DFT results

Compound & Functional & Remark & Directionally averaged linear coefficient of thermal expansion (CTE) at room temperature [10⁻⁶/K] & lab value \\
\hline
rhombohedral germanium telluride & DFT (PBEsol) & doubtful: the k-mesh, or the interpolation on it, may be too coarse & 14.16 & linear thermal expansion coefficient = 23 10⁻⁶/K (298 K) \\